First-principles data

- C15 Cr2Ta, substitutional Mn impurity at the Ta site (Mn_Ta), site fraction 1/8: LAK DOS within ~0.4 eV of EF 0.707 states/eV per atom, near-EF spin polarization 5.91 %, net μ_spin per cell 4.463 μB, highest spin magnetic moment among all atomic sites 3.662 μB